First-principles data

* Ag2MgP2S6 (No. 15), temperature: 300 K: r²SCAN+rVV10 ω at 50% κph accumulation (100 nm grains) 45 1/cm, ω at 90% κph accumulation (100 nm grains) 146 1/cm
* KCdZn2(BO3)2F (No. 163), temperature: 300 K: r²SCAN ω at 50% κph accumulation (100 nm grains) 57 1/cm, ω at 90% κph accumulation (100 nm grains) 203 1/cm
* ZnIn2SnP4 (No. 121), temperature: 600 K: r²SCAN ω at 50% κph accumulation (100 nm grains) 62 1/cm, ω at 90% κph accumulation (100 nm grains) 115 1/cm
* LiB6C (No. 38), temperature: 600 K: r²SCAN ω at 50% κph accumulation (100 nm grains) 207 1/cm, ω at 90% κph accumulation (100 nm grains) 617 1/cm
* kutnohorite CaMn(CO3)2, temperature: 600 K: r²SCAN+U ω at 50% κph accumulation (100 nm grains) 85 1/cm, ω at 90% κph accumulation (100 nm grains) 233 1/cm
* Sc2CrTeO8 (No. 65), temperature: 600 K: r²SCAN ω at 50% κph accumulation (100 nm grains) 117 1/cm, ω at 90% κph accumulation (100 nm grains) 330 1/cm
* NaCoF3 (Pnma), at 300 K: r²SCAN+U ω at 50% κph accumulation (100 nm grains) 74 1/cm, ω at 90% κph accumulation (100 nm grains) 338 1/cm
* LiGaSe2 (No. 33), temperature: 600 K: r²SCAN ω at 50% κph accumulation (100 nm grains) 44 1/cm, ω at 90% κph accumulation (100 nm grains) 96 1/cm